First-principles data

| Formula | Space group | Method | Bulk modulus B0 [GPa] |
|---|---|---|---|
| cubic Ru6PtPd | Fm-3m | PET-OMat-S (machine-learned potential) | 274 |